Computed values

MnBi2Te4 [R-3m], sheet, 1 layer by PBE+D3(BJ) -> directional harmonic mean hole mass ⟨1/m_h*⟩⁻¹ 0.407 m_0, largest atomic spin magnetic moment 4.171 Bohr magnetons
Sc2InAl3N6 [P31m] by DFT (LDA) -> directional harmonic mean hole mass ⟨1/m_h*⟩⁻¹ 3.485 m_0